At the DFT-r2SCAN level, CsScS<sub>2</sub> (space group P-3m1) shows a ρ of 3.827 g cm⁻³, a mean nearest-neighbour (NN) spacing of 2.843 Å, a unit-cell parameter a of 3.868 Å, a lattice parameter c of 8.103 Å and an average distance from the Cs site to its 6 nearest neighbors of 3.469 Å. According to DFT-PBEsol, Ba<sub>2</sub>Ir<sub>2</sub>Zn (space group Immm) has an electronic DOS in a window of about ±0.2 eV centered on the Fermi energy of 0.772 states/eV per atom, a polycrystalline shear modulus in the Voigt-Reuss-Hill approximation of 23.21 GPa, a Young's modulus (Voigt–Reuss–Hill average) of 62.94 GPa, a direction-averaged Drude plasma frequency of 3.558 eV, a directionally averaged resistivity–mean free path product of 18.85 10⁻¹⁶ Ω m² and a Poisson's ratio from the Hill-averaged bulk and shear moduli of 0.356. At the DFT-PBEsol level, NaScBi2O6 (space group R3) (-1.5% biaxial strain in the (0001) plane) (remark: doubtful) shows a static dielectric constant ε<sub>0</sub> of 21. At the DFT-PBEsol level, TiGeN<sub>2</sub>O (space group Cc) shows an orientationally averaged effective hole mass (harmonic average) of 1.826 m₀, a polycrystalline shear modulus in the Voigt-Reuss-Hill approximation of 38.05 GPa, a Young's modulus (Voigt–Reuss–Hill average) of 98.94 GPa, a highest Γ-point phonon frequency of the simulation cell of 874.6 cm-1, a mixing energy relative to Ge<sub>2</sub>N<sub>2</sub>O and Ti<sub>2</sub>N<sub>2</sub>O in the Cmc21 structure of 33.12 meV atom⁻¹ and a Poisson's ratio from the Hill-averaged bulk and shear moduli of 0.300.